WNi2 (P6/mmm, #191) by r²SCAN+rVV10 → N(E) within ~0.2 eV of E_F 0.705 states/eV per atom, Fermi velocity averaged over the Fermi surface 4.670 10⁵ m/s
hexagonal molybdenum monophosphide, +1.5% biaxial strain in the (0001) plane by MS2 → N(E) within ~0.2 eV of E_F 0.427 states/eV per atom, Fermi velocity averaged over the Fermi surface 5.739 10⁵ m/s, strain energy 7.548 meV per atom, average of the two in-plane principal stresses (tension taken as positive) 5.447 GPa
Y2Cu3Si (R-3m, #166) by LDA → N(E) within ~0.2 eV of E_F 0.550 states/eV per atom
Sb2GeS (I-42d, #122) by PBEsol → N(E) within ~0.2 eV of E_F 0.529 states/eV per atom
ordered Hf0.75Zr0.25C (I4/mmm, #139) by WC → N(E) within ~0.2 eV of E_F 0.142 states/eV per atom
Ti2TaSn (Fm-3m, #225) by rev-vdW-DF2 → N(E) within ~0.2 eV of E_F 0.812 states/eV per atom, Fermi velocity averaged over the Fermi surface 3.089 10⁵ m/s
HfV2S3Se3 (P3m1, #156), on the lattice of HfSn2S3Se3 by EV93 → N(E) within ~0.2 eV of E_F 0.735 states/eV per atom, DOS spin polarization near E_F 85.58 %, maximum local spin moment 1.511 Bohr magnetons
RhPtNiAl3 (P3m1) by LDA → N(E) within ~0.2 eV of E_F 0.509 states/eV per atom
Cu2Al3 (P-3m1), -1% uniaxial strain along [11-20] by TM → N(E) within ~0.2 eV of E_F 0.237 states/eV per atom, strain energy 0.079 meV per atom, applied uniaxial stress (σ > 0 for tension) -1.065 GPa
Mg2Y2HgAu3 (I4mm, #107) by r²SCAN+SOC → N(E) within ~0.2 eV of E_F 0.459 states/eV per atom
Li2Zn3Al (R-3m, #166) by HSE06 → N(E) within ~0.2 eV of E_F 0.266 states/eV per atom
ordered Hf0.5Zr0.5S1.5Te0.5 (P3m1, #156), -0.75% biaxial strain in the (0001) plane by optB86b-vdW → N(E) within ~0.2 eV of E_F 0.251 states/eV per atom, strain energy 1.030 meV per atom, average of the two in-plane principal stresses (tension taken as positive) -0.941 GPa
RaNiBr6 (R-3m, #166), on the lattice of RaPdBr6 by r2SCAN → N(E) within ~0.2 eV of E_F 0.335 states/eV per atom
MgTiPtPd (F-43m, #216) by LDA → N(E) within ~0.2 eV of E_F 0.816 states/eV per atom, Fermi velocity averaged over the Fermi surface 3.557 10⁵ m/s
iridium(IV) oxide (P4_2/mnm, #136), -1.2% biaxial strain in the (110) plane by r2SCAN → N(E) within ~0.2 eV of E_F 0.465 states/eV per atom, unscreened plasma energy averaged over polarisation directions 3.927 eV, bulk resistivity × MFP, directional mean 12.01 10⁻¹⁶ Ω m², strain energy 7.290 meV per atom, average of the two in-plane principal stresses (tension taken as positive) -9.355 GPa
TiCu (Pmma, #51) by PBEsol (remark: doubtful: it relaxed to a cell whose proportions differ from the given one's by over 8%) → N(E) within ~0.2 eV of E_F 1.067 states/eV per atom, Fermi velocity averaged over the Fermi surface 2.837 10⁵ m/s, DOS spin polarization near E_F 1.47 %, Voigt–Reuss–Hill shear modulus 48.10 GPa, polycrystalline Young's modulus (Hill) 129.6 GPa, maximum local spin moment 0.184 Bohr magnetons; vs lab value: TiCu (amorphous): Young's modulus = 100 GPa
Ge5C3 (P-4m2, #115) by rSCAN → N(E) within ~0.2 eV of E_F 0.225 states/eV per atom
Y3Ru2Au (P4/mmm, #123) by r²SCAN-L (remark: doubtful) → N(E) within ~0.2 eV of E_F 0.524 states/eV per atom
Au4SnSiBi4 (Pm) by PBEsol → N(E) within ~0.2 eV of E_F 0.471 states/eV per atom
PdSi2 (Fm-3m, #225), on the lattice of NiSi2 by vdW-DF-C09 → N(E) within ~0.2 eV of E_F 0.272 states/eV per atom, Fermi velocity averaged over the Fermi surface 6.753 10⁵ m/s
Heusler Co2MnSb (Fm-3m, #225) by LDA → N(E) within ~0.2 eV of E_F 1.066 states/eV per atom, Fermi velocity averaged over the Fermi surface 2.252 10⁵ m/s, DOS spin polarization near E_F -53.18 %, maximum local spin moment 3.187 Bohr magnetons
Sc2Sn (P6_3/mmc, #194) by optB88-vdW → N(E) within ~0.2 eV of E_F 1.565 states/eV per atom
GaAlNAs (Pmn21) by PBEsol → N(E) within ~0.2 eV of E_F 0.104 states/eV per atom
V5Pb (Cmmm) by SOGGA → N(E) within ~0.2 eV of E_F 0.913 states/eV per atom